DFT results

- bare Ru(0001), reaction Ru(EtCp)2 → C14H17Ru* + H* (by C-H scission; Ru(EtCp)2 = bis(ethylcyclopentadienyl)ruthenium) at a full inhibitor layer of 2,2,6,6-tetramethyl-3,5-heptanedione (enol) (bound by Hthd → C11H19O2* + ½ H2; 1.9 per nm²), 1.57 nm² cell: r²SCAN+rVV10 (remark: not checked against measurements; an unconfirmed saddle) ETS − E(separated reactants) 0.99 eV, energy barrier with respect to the adsorbed state 1.64 eV, ETS(inhibited) − ETS(uninhibited), each at its best site 3.28 eV
- tetragonal (P42/nmc) phase of HfO2 doped with Sb on 18.8% of cation sites, with 4.69% of the O sites vacant for charge compensation, stress-free, Hf26Sb6O61 SQS supercell, one configuration: r²SCAN+rVV10 (remark: the tetragonal cell is distorted, and is tetragonal only on average) effective coordination number of Sb 3.8, mean bond length of antimony atoms 2.084 Å, effective coordination number of Hf 6.4, mean bond length of hafnium atoms 2.127 Å, effective coordination number of O 3.1, mean bond length of oxygen atoms 2.124 Å
- a-InGaZnO_x (In:Ga:Zn = 2:1:2): r2SCAN (remark: a learned potential made the glass) proportion of O atoms with CN = 3 37 %, proportion of O atoms with CN = 4 62 %, proportion of O atoms with CN = 5 1 %
- orthorhombic Pca2_1 Hf0.5Zr0.5O2 with La and Al on 6.25% and 6.25% of the cation sites and compensating V_O on 3.12% of the O sites, σ = 0, Hf14Zr14La2Al2O62 SQS (one configuration), monodomain, direction 1 = longest axis, direction 3 = +P defined from the fluorite structure: r2SCAN (remark: not checked against measurements; the polar phase is strongly distorted) d33 piezoelectric coefficient -2.5 pm/V, d31 piezoelectric coefficient 0.1 pm/V, d32 piezoelectric coefficient -4.7 pm/V, d15 piezoelectric coefficient -3.7 pm/V, d24 piezoelectric coefficient 16.1 pm/V, d33,f piezo coefficient of a clamped thin film (c-axis direction) -4.00 pm/V
- a-In–Ga–Zn–O with cation ratio In:Ga:Zn = 1:1:2, O atom (bonded to 2 Ga and 1 Zn at 1.81 to 2.03 Å), quenched, defect-free, sample ID 1: r²SCAN with semicore states (remark: such values missed their lab check; a learned potential made the glass) electric quadrupole coupling constant C_Q of the O-17 nucleus 5.46 MHz
- Si, diffusion of Si-site Sn via Si vacancies, path: the lowest for long-range travel, charge -1: PBEsol (remark: the same calculation in r2SCAN missed its lab check) activation volume for migration (positive when the barrier increases with pressure) -4.6 Å³, strain derivative of the migration barrier for biaxial strain in the (001) plane (tensile positive), minimum over orientations -34 meV/%, biaxial strain sensitivity of the activation energy for migration, (001) plane, tension positive, signed maximum over orientations 125 meV/%, min. dE_m/dε over orientations (uniaxial stress ∥ [110], tensile ε > 0) -61 meV/%, maximum strain derivative of the migration barrier over orientations, uniaxial stress along [110] (tensile strain positive) 111 meV/%
- amorphous Al2O3 surface bearing 7.2 OH groups per nm², reaction Mo(CO)6 → Mo(CO)5* + CO at a full inhibitor layer of pivalic acid (bound by tBuCOOH + OH* → C5H9O2* + H2O; 3.6 per nm²), less one molecule per cell,, slab cell with a surface area of 1.11 nm²: r²SCAN+rVV10 (remark: one patch of a glass that a learned potential made; the slab has a lower form) d(Mo–O) of the reacting pair at the TS 2.89 Å, d(Mo–C) of the reacting pair at the TS 3.24 Å
- gas-phase DEA reaction HSO2 + e⁻ → SO2 + H⁻: B2GP-PLYP-D3(BJ)//ωB97X-D3(BJ) (remark: not checked against measurements) reaction threshold energy from thermochemistry at 0 K 0.19 eV
- an O vacancy in amorphous In-Zn oxide (In:Zn = 5:1), 174-atom sample no. 6: DD-PBE0 (remark: a learned potential made the glass; not checked against measurements) long-range migration enthalpy Em from the ground-state site, q = +2 1.28 eV
- an O vacancy with added NH near the interface of amorphous SiO2 on amorphous InGaZnO4, 1.2 Å into the amorphous InGaZnO4 from interface 2: TASK (remark: one site in one model; a metastable level in HSE06; the glass itself may hold the carrier; the passivant doesn't stay bonded at the defect; the same calculation in HSE06 missed its lab check) defect level (+2/+1) above EV of a-InGaZnO4 0.55 eV
- single Mo adatom on Au-substituted W(110) (Au in 1/4 of the top layer): r²SCAN+rVV10 (remark: the added element's arrangement is assumed) adatom–surface-atom exchange energy -1.635 eV
- α-cristobalite SiO2(101) slab with single (Q3) silanols at a coverage of 4.9 nm⁻², C atom (in C4H14N3Sn; bonded to 3 H and N; one of 4 alike) of the adsorbed product of the step O-Sn(NMe2)3* + NH3 → O-Sn(NH2)(NMe2)2* + HNMe2 (earlier: Sn(NMe2)4 binds at O-H and loses NMe2 as HNMe2), adsorbed at an areal density of 0.61/nm²: PBEsol ΔSCF on r²SCAN+rVV10 geometries (remark: not checked against measurements; the product may have lower forms) carbon 1s binding energy minus that of carbon bonded to 3 hydrogen atoms and one nitrogen atom in gaseous Sn(NMe2)4 0.35 eV
- 2-atom Ir cluster on the Pt(111) surface, lowest-energy isomer identified, without surface reaction: PBEsol (remark: the same calculation in r2SCAN+rVV10 missed its lab check) energy gain per atom on clustering of isolated adatoms (positive if clustering is favorable) 0.60 eV, energy to remove one atom from the cluster as an isolated adatom 1.21 eV, ΔE per atom relative to bulk metal 2.19 eV, Eb/n relative to isolated gas-phase atoms (positive = bound) 6.18 eV
- FeSi-type AlPt: rev-vdW-DF2 E_f -1.04 eV/atom [measured: formation enthalpy -47.95 kcal/mol (298 K)]
- the reaction SiH2OC(CF3)(CHC(CF3)(O))* → SiHOC(CF3)(CHC(CF3)(O))* + H* on Cu(111): harmonic transition-state theory on r²SCAN+rVV10//rev-vdW-DF2 (remark: the same calculation in rev-vdW-DF2 missed its lab check on barriers) log10 of the forward rate constant in s⁻¹ at 200 °C 11.7, log10 of the forward rate constant in s⁻¹ at 300 °C 11.8, log10 of the forward rate constant in s⁻¹ at 400 °C 11.9, log10 of the reverse rate coefficient in s⁻¹ per surface site at 300 °C, for unit coverages of the reacting species 10.5
- AlN(10-10) slab with a single H adsorbed on every top-layer N and a single NH2 on every top-layer Al, band of the symmetric N-H stretch of weakly hydrogen-bonded NH2 bonded to Al (3 modes per cell) at the reacting site after the step N-H* + HfCl4 → N-HfCl3* + HCl, A_cell = 0.9 nm²: r²SCAN+rVV10 (remark: noisy force constants; the product may have lower forms) Cartesian harmonic force constant k coupling the two atoms along their bond 40.7 eV/Å²
- polar orthorhombic ZrO2, Ce dopant on a Zr site (Ce_Zr): DD-RSH-CAM (remark: not checked against measurements) zero-phonon line for hole capture in charge state -1 4.12 eV, lattice reorganization energy λ (h⁺ capture, initial q = -1) 1.19 eV, average phonon energy for hole capture in charge state -1 75 meV, lower bound on the Huang–Rhys factor S for hole capture in charge state -1 15.9, classical barrier for nonradiative hole capture in charge state -1 1.80 eV, vertical emission energy for radiative hole capture by the -1 state 2.93 eV
- gaseous Nb(NtBu)H2, name: (tert-butylimido)dihydridoniobium: ωB97M-V//ωB97X-D3(BJ) (remark: a ground state's spin is unsure) E(cation, rearranged minimum) − E(cation, neutral geometry) -0.44 eV
- oxygen vacancy (V_O) close to the interface between amorphous Al2O3 and amorphous In3GaZn2O8, z = 2.1 Å into a-Al2O3 (z = 0 at interface 2), bonding neighbors: 2 Al, EF = 0 at the a-In3GaZn2O8 VBM, O2 molecules as chemical potential reference: r2SCAN (remark: one site in one model; not converged with the cell's size; a lower structure may be missing; not checked against measurements) formation energy for a defect charge of +2 1.47 eV
- amorphous In-Ga-Zn oxide (In:Ga:Zn = 2:2:1), In atom (bonded to 5 O; 3.12 Å from the defect) at interstitial H (charge -1; as H on metal; nearest metals In at 1.7 Å, In at 3.1 Å, In at 3.2 Å, Ga at 3.4 Å and Ga at 3.5 Å): r2SCAN (remark: not checked against measurements; a learned potential made the glass; usually not the lowest form at this charge; includes a lasting rearrangement of the glass; without the cell's charged background, about 0.2 eV higher per unit of positive charge; with the core hole its sign may differ) initial-state In 1s core-level binding energy shift relative to the In average in the defect-free film -0.01 eV, In 1s binding energy shift in the initial-state approximation, relative to the same atom without the defect 0.04 eV
- reaction Rh(C2H4)2Cp(g) + 2 Al(C2H5)3(g) → RhAl(s) + Al(C2H5)2Cp(g) + 5 C2H4(g) + C2H6(g) + H2(g): CCSD(T) with measured sublimation enthalpies and rev-vdW-DF2's formation energy of the solid ΔrH(298 K) -0.64 eV
- Ni, N in an interstitial position (N_i), lowest-energy state along the hop path: RPBE local moment of the impurity atom 0.0 μB, ΔM_tot (defective minus pristine cell) -3.0 μB
- 180° domain wall on (010) in ferroelectric orthorhombic Pca2_1 Hf0.5Zr0.5O2 with Y substituted for Hf at the wall, with the tetragonal pattern kept and the polar layers in register, cations ordered in planes that alternate along c, at +1% biaxial strain across the polar axis, charge -1, defect at (0, 0, 0) of the non-polar parent's cell, one defect per 53 Å² of wall, wall moving with oxygen staying in its cation tetrahedron: r²SCAN on r²SCAN+rVV10 geometries (remark: not checked against measurements; uncorrected for its images' field, which can attract the wall) overall activation energy for the domain wall to cross the defect, easier direction 0.286 eV, overall migration barrier of the domain wall past the defect in the harder direction 0.288 eV
- amorphous In-Ga-Zn oxide (In:Ga:Zn = 1:3:6), Zn atom (bonded to 4 O; to 6 O without the defect; 3.50 Å from the defect) at an O vacancy (charge +2; the missing O was bonded to 2 In, 1 Ga and 1 Zn; nearest metals In at 2.0 Å, Zn at 2.2 Å, Ga at 2.3 Å, In at 2.7 Å and Zn at 3.3 Å): r2SCAN (remark: such values missed their lab check; a learned potential made the glass; includes a lasting rearrangement of the glass) ⁶⁷Zn NMR quadrupolar coupling parameter C_Q -20.7 MHz, quadrupole asymmetry parameter η 0.74